Calculated properties

We ran r2SCAN with the gap of HSE06, with independent particles on Ba6Ga2N6HI (Pm) and found that its film extinction coefficient at 193 nm is 0.96 and its film refractive index at 193 nm is 1.94. When La2PdPtO5 (P2/m) is calculated with r2SCAN with the gap of HSE06, with independent particles, the film extinction coefficient at 193 nm is 1.00 and the film refractive index at 193 nm is 2.34. We ran r2SCAN, with independent particles on Sr2NiO4 (Fd-3m) and found that its film extinction coefficient at 193 nm is 0.33 and its film refractive index at 193 nm is 1.65. When hauerite (MnS2) is calculated with r2SCAN with the gap of HSE06, with independent particles, the film extinction coefficient at 193 nm is 1.07 and the film refractive index at 193 nm is 2.71. When blossite (Cu2V2O7) is calculated with r2SCAN+U with the gap of HSE06, with independent particles, the film extinction coefficient at 193 nm is 1.04 and the film refractive index at 193 nm is 2.16. We ran r2SCAN, with independent particles on TaCuSi (I4/mmm) and found that its film extinction coefficient at 193 nm is 2.17, its film refractive index at 193 nm is 1.99 and its absorber thickness for OD = 3 at λ = 193 nm is 49 nm. When γ-CuI (F-43m) is calculated with r2SCAN+rVV10 with the gap of HSE06, with independent particles, the film extinction coefficient at 193 nm is 1.17 and the film refractive index at 193 nm is 2.12. When YRhO3 (Pnma) is calculated with r2SCAN with the gap of HSE06, with independent particles, the film extinction coefficient at 193 nm is 0.94 and the film refractive index at 193 nm is 2.34. When Ta2IrAl3 (P63/mmc) is calculated with r2SCAN, with independent particles, the film extinction coefficient at 193 nm is 2.15, the film refractive index at 193 nm is 2.00 and the absorber thickness for OD = 3 at λ = 193 nm is 49 nm. We ran r2SCAN with the gap of HSE06, with independent particles on MgAu2O4 (P21/c) and found that its film extinction coefficient at 193 nm is 1.29 and its film refractive index at 193 nm is 2.23. We ran r2SCAN+rVV10 with the gap of HSE06, with independent particles on Rb8Ge4Sb4O3S13I4 (P1) and found that its film extinction coefficient at 193 nm is 1.18 and its film refractive index at 193 nm is 2.24. We ran r2SCAN with the gap of HSE06, with independent particles on Ba4La4AlTi7O21N3 (P1) and found that its film extinction coefficient at 193 nm is 1.13 and its film refractive index at 193 nm is 2.20. When Al8Ti8Ta5Nb3O48 (Cm) is calculated with r2SCAN with the gap of HSE06, with independent particles, the film extinction coefficient at 193 nm is 1.17 and the film refractive index at 193 nm is 2.26. When LaDyNi3P3O (P4/nmm) is calculated with r2SCAN, with independent particles, the film extinction coefficient at 193 nm is 1.52 and the film refractive index at 193 nm is 2.40. When Y2HPO2 (Cmcm) is calculated with r2SCAN+D4 with the gap of HSE06, with independent particles, the film extinction coefficient at 193 nm is 1.08 and the film refractive index at 193 nm is 2.35. When SrGe4O9 (P321) is calculated with r2SCAN with the gap of HSE06, with independent particles, the film extinction coefficient at 193 nm is 0.18 and the film refractive index at 193 nm is 2.07. We ran r2SCAN, with independent particles on Ta5Sn2Si (I4/mcm) and found that its film extinction coefficient at 193 nm is 1.97, its film refractive index at 193 nm is 2.19 and its absorber thickness for OD = 3 at λ = 193 nm is 53 nm. When AgIn2 (Fm-3m) is calculated with r2SCAN, with independent particles, the film extinction coefficient at 193 nm is 1.50, the film refractive index at 193 nm is 0.63 and the absorber thickness for OD = 3 at λ = 193 nm is 78 nm. We ran r2SCAN with the gap of HSE06, with independent particles on GaGeNbO6 (P-421m) and found that its film extinction coefficient at 193 nm is 1.24 and its film refractive index at 193 nm is 2.16. When Ta5Sn2Ge (I4/mcm) is calculated with r2SCAN, with independent particles, the film extinction coefficient at 193 nm is 2.17, the film refractive index at 193 nm is 2.20 and the absorber thickness for OD = 3 at λ = 193 nm is 48 nm. When CaAgI3 (R-3) is calculated with r2SCAN with the gap of HSE06, with independent particles, the film extinction coefficient at 193 nm is 1.10 and the film refractive index at 193 nm is 2.16. When RuBe3 (Pmmn) is calculated with r2SCAN, with independent particles, the film extinction coefficient at 193 nm is 1.93, the film refractive index at 193 nm is 1.63 and the absorber thickness for OD = 3 at λ = 193 nm is 56 nm. We ran r2SCAN, with independent particles on Bi5Se8 (F-43m) and found that its film extinction coefficient at 193 nm is 1.77, its film refractive index at 193 nm is 0.88 and its absorber thickness for OD = 3 at λ = 193 nm is 65 nm. We ran r2SCAN+rVV10, with independent particles on RhIrIn2 (Fm-3m) and found that its film extinction coefficient at 193 nm is 1.83, its film refractive index at 193 nm is 2.63 and its absorber thickness for OD = 3 at λ = 193 nm is 56 nm.